Simulation summary

Task: estimate the HSE06 result for Hf3ZrO8 (space group P1).
Answer: computed minimum direct band gap 6.10 eV, computed SOC-corrected band gap 5.79 eV, calculated density 9.35 g/cc and energy relative to competing phases 23 meV/atom

Q: What does r2SCAN give for Lu5Bi3 (space group P6_3/mcm)?
A: The calculated density is 11.60 g/cc, the energy relative to competing phases is 50 meV/atom, the cohesive energy is 4.20 eV per atom and the total DOS at the Fermi energy is 0.65 per eV per atom.

Q: What does r2SCAN give for Nb(BF4)F4 (space group Imm2)?
A: The average volume per atom is 13.9 Å³/atom.

Task: estimate the r2SCAN result for CsBeAs (space group P6_3/mmc).
Answer: calculated density 4.54 g/cc, energy relative to competing phases 119 meV/atom and cohesive energy 2.91 eV per atom

Task: estimate the HSE06 result for KTlHfO3 (space group P21/m).
Answer: average volume per atom 22.2 Å³/atom

Q: What does r2SCAN give for δ-Y2Si2O7 (space group Pnma)?
A: The calculated density is 4.09 g/cc and the cohesive energy is 6.91 eV per atom.
When Y2Si2O7 (phase not stated) is measured, the density is 4.06 g/cm³.

Q: What does r2SCAN give for CaCeF6 (space group Amm2) (spin polarisation off)?
A: The enthalpy of formation is -4.03 eV per atom.

Task: estimate the r2SCAN result for Co5F14 (space group C2).
Answer: enthalpy of formation -2.14 eV per atom

Task: estimate the PBE result for Rh2Te (space group Pnma).
Answer: magnetic moment 0.00 Bohr magnetons per atom

Q: What does PBE give for LaAsS (space group Pnma)?
A: The average volume per atom is 24.1 Å³/atom.

Q: What does r2SCAN+U give for Sr3Bi2Fe2O9 (space group Imm2)?
A: The largest atomic magnetic moment is 3.74 Bohr magnetons, the saturation magnetization is 0.00 T, the absolute spin polarisation at the Fermi level is 0.0 % and the lowest energy among non-FM spin configurations, referenced to FM is -199 meV per magnetic atom.

Task: estimate the PBE result for PrFe2B6 (space group Cmmm).
Answer: enthalpy of formation -0.42 eV per atom